DFT results

Crystal, Symmetry, Functional, Rms displacement along one axis at 0 K (Dy) [Å], Rms displacement along one axis at 0 K (Co) [Å], Rms displacement along one axis at 0 K (Te) [Å], Rms displacement along one axis at 0 K (S) [Å], Rms displacement along one axis at 0 K (O) [Å]
Dy₂Co(SO₄)₂(TeO₃)₂, "P1̄, no. 2", r²SCAN+U, 0.032, 0.041, 0.034, 0.042, 0.061